amorphous InZnO_x (In/Zn = 1/2), In atom (bonded to 6 O; 2.71 Å from the defect) at an O vacancy holding two H (charge +2; as one H on metal and a hydroxyl; the missing O was bonded to 2 In and 2 Zn; nearest metals Zn at 1.9 Å, In at 2.0 Å, In at 2.3 Å, Zn at 3.0 Å and Zn at 3.5 Å) by DFT-r2SCAN (remark: not checked against measurements; a learned potential made the glass; without the cell's charged background, about 0.2 eV higher per unit of positive charge; with the core hole its sign may differ) -> initial-state In 1s core-level binding energy shift relative to the In average in the defect-free film 0.19 eV, In 1s binding energy shift in the initial-state approximation, relative to the same atom without the defect 0.07 eV
amorphous InGaZnO4 (cooled at 3 K/ps), In atom (bonded to 5 O; 2.53 Å from the defect) at an O vacancy holding one H (charge +1; as H on metal; the missing O was bonded to 3 In and 1 Zn; nearest metals In at 2.1 Å, In at 2.1 Å, In at 2.5 Å, Zn at 2.7 Å and Ga at 3.1 Å) by DFT-r2SCAN (remark: not checked against measurements; a learned potential made the glass; without the cell's charged background, about 0.2 eV higher per unit of positive charge; with the core hole its sign may differ) -> initial-state In 1s core-level binding energy shift relative to the In average in the defect-free film 0.37 eV, In 1s binding energy shift in the initial-state approximation, relative to the same atom without the defect 0.40 eV
a-InGaZnO (In:Ga:Zn = 4:1:1), In atom (bonded to 6 O; 2.43 Å from the defect) at interstitial H (charge -1; as a hydroxyl; nearest metals In at 2.4 Å, Zn at 2.6 Å, In at 2.8 Å, In at 2.8 Å and In at 3.1 Å) by DFT-r2SCAN (remark: not checked against measurements; a learned potential made the glass; metals trap two of the electrons, and in HSE06 such forms are almost never as stable as charge +1; includes a lasting rearrangement of the glass; without the cell's charged background, about 0.2 eV higher per unit of positive charge; with the core hole its sign may differ) -> initial-state In 1s core-level binding energy shift relative to the In average in the defect-free film -0.20 eV, In 1s binding energy shift in the initial-state approximation, relative to the same atom without the defect -0.14 eV
a-InGaZnO (In:Ga:Zn = 2:1:1), In atom (neighbours O at 2.05, 2.07, 2.11 and 2.31 Å; H at 1.88 Å; nearest metal Ga at 3.12 Å; 1.88 Å from the defect) at an O vacancy holding one H (charge +1; as H on metal; the missing O was bonded to 4 In; nearest metals In at 2.0 Å, In at 2.3 Å, In at 2.5 Å, In at 2.7 Å and In at 3.6 Å) by DFT-r2SCAN (remark: not checked against measurements; a learned potential made the glass; without the cell's charged background, about 0.2 eV higher per unit of positive charge; with the core hole its sign may differ) -> initial-state In 1s core-level binding energy shift relative to the In average in the defect-free film 0.28 eV, In 1s binding energy shift in the initial-state approximation, relative to the same atom without the defect 0.41 eV
amorphous In2O3, In atom (bonded to 5 O; 3.03 Å from the defect) at an O vacancy (charge 0; the missing O was bonded to 4 In; nearest metals In at 1.8 Å, In at 2.2 Å, In at 2.9 Å, In at 3.0 Å and In at 3.1 Å) by DFT-r2SCAN (remark: not checked against measurements; a learned potential made the glass; it may ionize in a larger cell; includes a lasting rearrangement of the glass; with the core hole its sign may differ) -> initial-state In 1s core-level binding energy shift relative to the In average in the defect-free film 0.53 eV, In 1s binding energy shift in the initial-state approximation, relative to the same atom without the defect 0.23 eV
a-InGaZnO (In:Ga:Zn = 4:2:3), In atom (bonded to 5 O; to 6 O without the defect; 2.47 Å from the defect) at an O vacancy holding one H (charge +1; as H on metal; the missing O was bonded to 1 In, 1 Ga and 2 Zn; nearest metals Ga at 1.7 Å, Zn at 2.1 Å, In at 2.5 Å, Zn at 2.8 Å and Zn at 3.5 Å) by DFT-r2SCAN (remark: not checked against measurements; a learned potential made the glass; without the cell's charged background, about 0.2 eV higher per unit of positive charge; with the core hole its sign may differ) -> initial-state In 1s core-level binding energy shift relative to the In average in the defect-free film 0.01 eV, In 1s binding energy shift in the initial-state approximation, relative to the same atom without the defect 0.09 eV
amorphous InGaO_x (In/Ga = 1/1), In atom (bonded to 5 O; 3.44 Å from the defect) at an O vacancy holding one H (charge -1; as H on metal; the missing O was bonded to 3 In; nearest metals In at 1.7 Å, In at 1.9 Å, In at 2.4 Å, Ga at 3.4 Å and In at 3.4 Å) by DFT-r2SCAN (remark: not checked against measurements; a learned potential made the glass; metals trap two of the electrons, and in HSE06 such forms are almost never as stable as charge +1; without the cell's charged background, about 0.2 eV higher per unit of positive charge; with the core hole its sign may differ) -> initial-state In 1s core-level binding energy shift relative to the In average in the defect-free film 0.01 eV, In 1s binding energy shift in the initial-state approximation, relative to the same atom without the defect -0.06 eV
a-InGaZnO (In:Ga:Zn = 5:1:3), In atom (bonded to 5 O and 1 H; to 5 O without the defect; 1.93 Å from the defect) at an O vacancy holding one H (charge +1; as H on metal; the missing O was bonded to 3 In and 1 Zn; nearest metals Zn at 1.6 Å, In at 2.1 Å, In at 2.6 Å, Zn at 3.0 Å and In at 3.0 Å) by DFT-r2SCAN (remark: not checked against measurements; a learned potential made the glass; without the cell's charged background, about 0.2 eV higher per unit of positive charge; with the core hole its sign may differ) -> initial-state In 1s core-level binding energy shift relative to the In average in the defect-free film 0.19 eV, In 1s binding energy shift in the initial-state approximation, relative to the same atom without the defect 0.15 eV
amorphous InZnO_x (In/Zn = 1/1), In atom (bonded to 6 O; to 5 O without the defect; 3.47 Å from the defect) at interstitial H (charge -1; as H on metal; nearest metals Zn at 1.7 Å, Zn at 1.8 Å, In at 2.2 Å, Zn at 3.3 Å and Zn at 3.3 Å) by DFT-r2SCAN (remark: not checked against measurements; a learned potential made the glass; usually not the lowest form at this charge; includes a lasting rearrangement of the glass; without the cell's charged background, about 0.2 eV higher per unit of positive charge; with the core hole its sign may differ) -> initial-state In 1s core-level binding energy shift relative to the In average in the defect-free film 0.30 eV, In 1s binding energy shift in the initial-state approximation, relative to the same atom without the defect -0.32 eV